Q: What does PBE+U give for NiMoO3F2 in Cmcm, no. 63?
A: The total magnetic moment per atom is 0.00 μ_B/atom.

Task: estimate the DFT (PBEsol) result for MnZnO2 in I41/amd.
Answer: total magnetic moment per atom 1.24 μ_B/atom

Q: What does r2SCAN meta-GGA give for TiFe3O6 in R3 (+2% biaxial strain in the (0001) plane)?
A: The total magnetic moment per atom is 0.41 μ_B/atom.

Task: estimate the DFT-LDA result for ordered Ba0.5Sr0.5RuO3 in Fm-3m, no. 225 (-1.5% biaxial strain parallel to (111)).
Answer: total magnetic moment per atom 0.20 μ_B/atom

Q: What does DFT (PBEsol) give for Mn3Co2Ni in P4/mmm, no. 123 (+1.6% biaxial strain parallel to (001))?
A: The total magnetic moment per atom is 2.10 μ_B/atom.

Task: estimate the PW91 result for Mn6AuGaC2 in P4/mmm (-0.5% biaxial strain in the (100) plane).
Answer: total magnetic moment per atom 1.47 μ_B/atom

Task: estimate the vdW-DF-cx result for NiCoPt2 in Cmmm, no. 65 (-2% biaxial strain parallel to (010)).
Answer: total magnetic moment per atom 0.77 μ_B/atom

Task: estimate the DFT (PBEsol) result for TiBiAl2O6 in R3, no. 146 (+4.5% shear, axes [11-20] and [1-100]).
Answer: total magnetic moment per atom 0.10 μ_B/atom

Task: estimate the DFT (PBEsol) result for Fe4CdB4Pb in Cmmm, no. 65.
Answer: total magnetic moment per atom 0.43 μ_B/atom

Q: What does DFT (PBE) give for CoNi2P3 in Cmc21?
A: The total magnetic moment per atom is 0.00 μ_B/atom.

Q: What does SCAN give for L10 FePd in P4/mmm?
A: The total magnetic moment per atom is 1.75 μ_B/atom.
In the lab, FePd (disordered fcc, Fm-3m) shows a saturation moment per atom of 1.5 μB (298 K, atomically disordered).

Task: estimate the DFT (PBEsol) result for FeCo in R-3m, no. 166 (in the FePd lattice).
Answer: total magnetic moment per atom 2.27 μ_B/atom
Experiment gives unstrained FeCo (ordered CsCl type, Pm-3m) a saturation moment per atom of 2.5 μB (298 K, atomically ordered, approximate value).

Q: What does PBE0 give for VSeO4 in P21/c, no. 14 (FM)?
A: The total magnetic moment per atom is 0.17 μ_B/atom.

Q: What does DFT (PBEsol) give for Fe2Co3Ni3 in P-4m2, no. 115 (+1.5% biaxial strain parallel to (001))?
A: The total magnetic moment per atom is 1.49 μ_B/atom.

Task: estimate the DFT (PBE) result for NaFeP2S7 in C2.
Answer: total magnetic moment per atom 0.09 μ_B/atom

Q: What does HSEsol give for a two-dimensional crystal of CrGeTe3?
A: The total magnetic moment per atom is 0.60 μ_B/atom.

Q: What does DFT (PBEsol) give for LaVTaO6 in P312, no. 149?
A: The total magnetic moment per atom is 0.11 μ_B/atom.

Q: What does DFT (PBE) give for PbFe2O4 in Ama2, no. 40 (remark: not the ground state)?
A: The total magnetic moment per atom is 1.43 μ_B/atom.

Q: What does DFT (PBEsol) give for Fe2CoNi in P4/mmm, no. 123 (remark: doubtful)?
A: The total magnetic moment per atom is 1.94 μ_B/atom.

Task: estimate the DFT (PBEsol) result for Sr2Fe2O5 in P4/mmm (spins ferromagnetic).
Answer: total magnetic moment per atom 0.79 μ_B/atom

Task: estimate the DFT-LDA result for Ru7Co in Pmmm, no. 47 (+2.4% biaxial strain parallel to (001)).
Answer: total magnetic moment per atom 0.10 μ_B/atom

Q: What does WC give for Na2OsBr6 in Fm-3m, no. 225?
A: The total magnetic moment per atom is 0.22 μ_B/atom.

Q: What does DFT-LDA give for ZnCr2O4 in I41/amd (+2.25% biaxial strain in the (001) plane)?
A: The total magnetic moment per atom is 0.00 μ_B/atom.

Task: estimate the r2SCAN meta-GGA result for SnVN2F2 in Pm, no. 6.
Answer: total magnetic moment per atom 0.17 μ_B/atom